DFT (r2SCAN) predicts that orthorhombic tungsten beryllium boride (W3Be4B4) in No. 71 has a shear modulus of 193 GPa and a Young's modulus of 466 GPa.

r2SCAN+rVV10 gives trigonal aluminum tin oxide (AlSnO2) in No. 147 a density of 4.85 g/cm³, an energy above competing phases of 93 meV/atom and a cohesive energy of 5.61 eV/atom.